monoclinic copper uranium chloride (CuUCl6) [C2/m] by r²SCAN+U+rVV10 -> n(Cu 3d) per atom summed over filled states 9.8, barycentre of the filled part of the Cu 3d band referenced to the valence band edge Ev -1.57 eV, n(U 6d) per atom summed over filled states 2.4, n(U 5f) per atom summed over filled states 2.7, barycentre of the filled part of the U 5f band referenced to the valence band edge Ev -1.67 eV, n(Cl 3p) per atom summed over filled states 5.2
triclinic C12H11Cl2N5O2 [P-1] by r²SCAN+rVV10 -> n(C 2p) per atom summed over filled states 2.6, barycentre of the filled part of the C 2p band referenced to the valence band edge Ev -5.21 eV, n(H 1s) per atom summed over filled states 0.7, barycentre of the filled part of the H 1s band referenced to the valence band edge Ev -5.83 eV, n(O 2p) per atom summed over filled states 4.4, barycentre of the filled part of the O 2p band referenced to the valence band edge Ev -3.98 eV
triclinic copper tantalum sulfide (CuTa4S8) [P-1] by r²SCAN+rVV10 -> n(Cu 3d) per atom summed over filled states 9.6, occupied Cu 3d band centre relative to EF -2.50 eV, n(Ta 5d) per atom summed over filled states 3.9, n(S 3p) per atom summed over filled states 4.5, occupied S 3p band centre relative to EF -3.70 eV
monoclinic rubidium chromium plutonium oxide (RbCrPuO6) [P21] by r²SCAN+U -> n(Rb 4p) per atom summed over filled states 6.0, barycentre of the filled part of the Rb 4p band referenced to the valence band edge Ev -9.39 eV, n(Cr 3d) per atom summed over filled states 3.9, barycentre of the filled part of the Cr 3d band referenced to the valence band edge Ev -4.78 eV, n(Pu 6d) per atom summed over filled states 1.4, barycentre of the filled part of the Pu 6d band referenced to the valence band edge Ev -3.76 eV
Ti4AgIn5 [P4/mmm] by DFT (r2SCAN) -> n(Ti 3d) per atom summed over filled states 2.9, occupied Ti 3d band centre relative to EF -1.22 eV, n(Ag 4d) per atom summed over filled states 9.8, occupied Ag 4d band centre relative to EF -5.47 eV, n(In 5s) per atom summed over filled states 1.1, occupied In 5s band centre relative to EF -6.30 eV
orthorhombic La-Mg-Fe-Cu compound La2Mg4FeCu [Amm2] by DFT (r2SCAN) -> n(Cu 3d) per atom summed over filled states 9.8, occupied Cu 3d band centre relative to EF -3.26 eV
triclinic C15H15AsMoO3Si [P-1] by r²SCAN+rVV10 -> n(O 2p) per atom summed over filled states 4.5, barycentre of the filled part of the O 2p band referenced to the valence band edge Ev -6.10 eV
monoclinic Ni-Zn-Al compound Ni6Zn5Al [P2/m] by DFT (r2SCAN) -> n(Ni 3d) per atom summed over filled states 9.0, occupied Ni 3d band centre relative to EF -1.94 eV, n(Zn 3d) per atom summed over filled states 10, occupied Zn 3d band centre relative to EF -7.53 eV, n(Al 3p) per atom summed over filled states 2.9, occupied Al 3p band centre relative to EF -4.38 eV
tetragonal La2Cu2AsO2Te [P4mm] by DFT (r2SCAN) -> n(La 5d) per atom summed over filled states 1.4, occupied La 5d band centre relative to EF -3.94 eV, n(La 4f) per atom summed over filled states 0.2, occupied La 4f band centre relative to EF -2.96 eV, n(Cu 3d) per atom summed over filled states 9.7, occupied Cu 3d band centre relative to EF -2.64 eV
tetragonal barium lanthanum copper oxide (Ba2LaCu3O6) [P4/mmm] by r²SCAN+U -> n(Cu 3d) per atom summed over filled states 9.4, barycentre of the filled part of the Cu 3d band referenced to the valence band edge Ev -3.48 eV, n(O 2p) per atom summed over filled states 5.1, barycentre of the filled part of the O 2p band referenced to the valence band edge Ev -2.50 eV
tetragonal Ni-Pd compound Ni3Pd5 [P4/mmm] by DFT (r2SCAN) -> n(Ni 3d) per atom summed over filled states 8.7, occupied Ni 3d band centre relative to EF -2.07 eV, n(Pd 4d) per atom summed over filled states 9.3, occupied Pd 4d band centre relative to EF -3.01 eV
Pb2HgO2Br2 [C2/m] by r²SCAN+rVV10 -> n(O 2p) per atom summed over filled states 5.0, barycentre of the filled part of the O 2p band referenced to the valence band edge Ev -3.00 eV, n(Br 4p) per atom summed over filled states 5.5, barycentre of the filled part of the Br 4p band referenced to the valence band edge Ev -1.87 eV